| Compound | Space group | Theory | Energy of mixing from CdAlSbS and CdAlSbO in the R3m structure [meV/atom] |
|---|---|---|---|
| Al3 Cd3 O1 S2 Sb3 | Cm | HSE06 | 4.102 |